First-principles data

Formula	Space group	experimental value	Method	Result
Sr₂CeTa₂N₆	I4/mmm	-	HSE06	calculated direct band gap 1.86 eV
Tl₃VO₄	Imm2	-	HSE06	calculated direct band gap 3.58 eV
Ba₂SnTeO₆	Fm-3m	-	HSE06	calculated direct band gap 2.66 eV
Ba2LaN2H	P-3m1	-	HSE06	calculated direct band gap 1.75 eV; theoretical density 5.67 g/cm³; decomposition energy (negative if stable) 28 meV/atom
NaCdVO₄	Cmcm	-	HSE06	calculated direct band gap 4.70 eV
PbBi2O3(TeO3)	Cmc21	-	HSE06	calculated direct band gap 3.47 eV
Ga₅GeP₃S	C222₁	-	HSE06	calculated direct band gap 2.02 eV
VSeS3	P-1	-	HSE06	calculated direct band gap 2.19 eV
Na2SO4·H2O	P21	-	HSE06	calculated direct band gap 6.46 eV
Mg₇H₁₀F₄	C2/m	-	HSE06	calculated direct band gap 6.19 eV; theoretical density 1.29 g/cm³; decomposition energy (negative if stable) 51 meV/atom
K₃Na(SO₄)₂	P-3m1	density 2.7 g/cm³ (glaserite (aphthitalite))	HSE06	calculated direct band gap 7.38 eV; theoretical density 2.64 g/cm³; decomposition energy (negative if stable) -2 meV/atom
LuTiNbO6	Cm	-	HSE06	calculated direct band gap 5.14 eV; theoretical density 6.02 g/cm³
Rb₂CuTaS₄	Fddd	-	HSE06	calculated direct band gap 3.36 eV; theoretical density 3.86 g/cm³; decomposition energy (negative if stable) 10 meV/atom
RbNaTe	Pnma	-	HSE06+D3	calculated direct band gap 3.09 eV; theoretical density 3.95 g/cm³; decomposition energy (negative if stable) -52 meV/atom
NaAlBr₄	I4₁/a	-	r2SCAN+rVV10	calculated direct band gap 4.30 eV
K₂ThI₆	P-31m	-	HSE06	calculated direct band gap 4.34 eV